[LDA] tetragonal Cs2AgCl [P4/mmm]: electron effective mass = 0.35 m0
[LDA] monoclinic ordered Cd0.75Zn0.25Se0.75Te0.25 [Pm] (remark: doubtful: it includes the strain energy of another functional's geometry): E_form = -0.49 eV/atom
[PET-MAD-S 1.6 (machine-learned potential)] rhombohedral ZnGaSbTe [R3m]: Hill-averaged shear modulus GH = 25.92 GPa, E_VRH = 65.41 GPa, elastic modulus C11 = 84.83 GPa, elastic modulus C12 = 28.11 GPa, elastic modulus C13 = 23.08 GPa, elastic modulus C33 = 93.86 GPa
[r2SCAN+D3(BJ)] rhombohedral ordered Sb2S1.5Se0.5Te [R3m]: mean atomic volume = 27.3 Å^3/atom
[GGA-PBEsol] EuIr2Ge2 [I4/mmm], on the lattice of CaIr2Ge2: lowest zone-center optical phonon frequency (negative if imaginary) = 102.8 cm⁻¹
[GGA-PBEsol] tetragonal Ca2Rh [I4/mmm]: lowest zone-center optical phonon frequency (negative if imaginary) = 104.5 cm⁻¹, ρph(300 K) in the ab plane = 5.540 μΩ cm, phonon resistivity ρph parallel to c at T = 300 K = 5.419 μΩ cm, electron-phonon interaction constant lambda = 0.113, electron mean free path λ (300 K) = 27.15 nm
[LDA] monoclinic Ir2Rh2Cu [Cm], at 5 GPa: calculated Eg = 0.00 eV
[r2SCAN+rVV10] GeSi11C2 [R3m]: mean atomic volume = 17.4 Å^3/atom
[rev-vdW-DF2] Ti2AlC [R-3m]: calculated Eg = 0.00 eV; vs experiment: Ti2AlC (MAX phase, P63/mmc): band gap 0 eV (a metal, no gap)
[HSE12s] CaAuHg3 [I4mm]: calculated Eg = 0.00 eV
[r2SCAN+SOC] tetragonal InHf2Ti [P4/mmm]: mean atomic volume = 20.8 Å^3/atom
[LDA] orthorhombic SiTe2 [Ibam], +0.75% biaxial strain in the (001) plane: lowest zone-center optical phonon frequency (negative if imaginary) = 45.05 cm⁻¹